When the reaction Ti(CH3CH(CH3)O)4(NH)* + H* → Ti(CH3CH(CH3)O)3(NH)* + CH3CH(CH3)OH* on N/Ti-terminated TiN(100) is calculated with rev-vdW-DF2 (remark: the saddle is only one stage's, and another may be higher; DFT didn't follow the whole path), the transition-state Ti–O bond length for the bond being broken is 3.67 angstrom, the TS O···H distance (bond formation) is 0.99 angstrom, the magnitude of the imaginary vibrational wavenumber at the saddle point, slab kept rigid is 56 1/cm, the net Bader charge of the adsorbate at the transition state is -0.93 e and the ZPE difference between transition state and initial state is 0.16 eV.